[HSE06] α-quartz SiO2 (P3_221), Al atom occupying a Si lattice site neighboring a N atom occupying an O lattice site (Al_Si–N_O), charge 0, spin 1, about C1 symmetry, nucleus: O with 2 Si at 1.59 to 1.62 Å, 2.68 Å from the atom with the most spin: a_iso(¹⁷O) = -0.79 MHz, anisotropic ¹⁷O hyperfine coupling constant b (A∥ = a + 2b) = -3.00 MHz, ¹⁷O quadrupole coupling constant = -5.25 MHz, asymmetry parameter η = 0.32, Voronoi spin population of the atom = 0.035 electrons, net s-electron spin within the atom's projector augmented-wave sphere = 0.001 electrons
[PBEsol on HSE06 geometries] baddeleyite-type HfO2, Si atom occupying a Hf lattice site neighboring the O self-interstitial (Si_Hf–O_i), charge +1, spin 1/2, about C1 symmetry, nucleus: O with 1 Si at 1.77 Å and 2 Hf at 2.08 to 2.18 Å, 2.28 Å from the atom with the most spin: a_iso(¹⁷O) = -12.7 MHz, anisotropic ¹⁷O hyperfine coupling constant b (A∥ = a + 2b) = -19.5 MHz, ¹⁷O quadrupole coupling constant = -2.59 MHz, Voronoi spin population of the atom = 0.121 electrons